DFT results

Compound; Space group; Case; Theory; Remark; Result
tetragonal W3Ta; P4/mmm, tetragonal; -; PET-MAD-S 1.6 (machine-learned potential); -; lowest optical phonon at the zone centre (negative if imaginary) 129.5 cm⁻¹
WPd3; I4/mmm; +1% uniaxial strain along [110]; PET-OMAD-S (machine-learned potential); without LO-TO splitting; highest zone-center phonon 217 cm⁻¹
Mg2SSe; R-3m; at 5 GPa; HSE06 hybrid DFT; -; theoretical band gap 2.99 eV
W3Ru5; P-6m2; -; MS2; -; theoretical band gap 0.00 eV
tetragonal Ga2CuTa; P4/mmm, tetragonal; -; DFT (PBEsol); -; "density of states within about 0.2 eV of the Fermi level 0.222 states/eV per atom; mean Fermi velocity 7.790 10⁵ m/s; shear modulus (Hill average) 81.84 GPa; Young's modulus (Hill average) 209.9 GPa; elastic constant C11 247.6 GPa; elastic constant C12 116.2 GPa"
trigonal Zr4Si2CN; P-3m1, trigonal; -2.25% equibiaxial strain in (0001); MACE-MPA-0 (machine-learned potential); without LO-TO splitting; highest zone-center phonon 457 cm⁻¹
Sc3As2S; Immm; -; rSCAN; doubtful: it includes the strain energy of another functional's geometry; formation energy -1.83 eV per atom
monoclinic Nb2Mg2S7; C2/m, monoclinic; -; DFT (PBEsol); -; "transverse speed of sound in a polycrystal 2.219 km/s; elastic Debye temperature 256.7 K"
rhombohedral Ni3IrLu2; R-3m, rhombohedral; -; r2SCAN+rVV10; -; formation energy -0.62 eV per atom
MnPd2Ga; Fm-3m; -; r2SCAN+rVV10; -; "density of states within about 0.2 eV of the Fermi level 0.422 states/eV per atom; mean Fermi velocity 7.742 10⁵ m/s; spin polarisation near the Fermi level -18.05 %; largest spin moment on one atom 4.164 μB"
monoclinic GaAuSe2O8; C2/m, monoclinic; -; HSE12s; without LO-TO splitting; highest zone-center phonon 1024 cm⁻¹
orthorhombic CuRuY; Imma, orthorhombic; +2% equibiaxial strain in (001); HSE06 hybrid DFT; -; "density of states within about 0.2 eV of the Fermi level 0.500 states/eV per atom; energy relative to the unstrained cell 8.069 meV/atom; mean in-plane stress, positive in tension 3.570 GPa"
orthorhombic TiYB4; Pmmm, orthorhombic; -; r2SCAN meta-GGA; -; "density of states within about 0.4 eV of the Fermi level 0.228 states/eV per atom; shear modulus (Hill average) 179.3 GPa; Young's modulus (Hill average) 413.5 GPa; highest zone-centre vibration of the computed cell 889.8 cm⁻¹; energy of mixing from YB2 and TiB2 in the P6/mmm structure 100.3 meV/atom; Poisson's ratio (Hill average) 0.153"
tetragonal VTaCu6S8; P-4m2, tetragonal; -; PET-OMat-S (machine-learned potential); -; "mean lattice thermal conductivity at 300 K 4.334 W/(m K); lattice thermal conductivity across the c axis at 300 K 4.026 W/(m K); lattice thermal conductivity along the c axis at 300 K 4.951 W/(m K); mean lattice thermal conductivity at 300 K with a single isotope of each element 4.361 W/(m K)"
Cs2CaCdBi2; P-4m2; -; r2SCAN meta-GGA; -; hole mass (harmonic mean over directions) 0.531 m_e
tetragonal Cu2InNi; I-4m2, tetragonal; -; DFT (PBEsol); -; "resistivity times mean free path, ρλ (mean over directions) 7.415 10⁻¹⁶ Ω m²; resistivity times mean free path, ρλ (in the basal plane) 7.713 10⁻¹⁶ Ω m²; resistivity times mean free path, ρλ (along c) 6.882 10⁻¹⁶ Ω m²; Poisson's ratio (Hill average) 0.373; longitudinal speed of sound in a polycrystal 4.643 km/s; transverse speed of sound in a polycrystal 2.086 km/s"